Calculated properties

| Crystal | Case | Method | Remark | C_Q(¹⁷O) [MHz] |
|---|---|---|---|---|
| amorphous In-Ga-O with In:Ga = 3:1 | O atom (bonded to 2 In and 2 Ga at 1.87 to 2.64 Å), defect-free, quenched sample 2 | LAK on r2SCAN geometries | such values missed their lab check; a learned potential made the glass | 3.52 |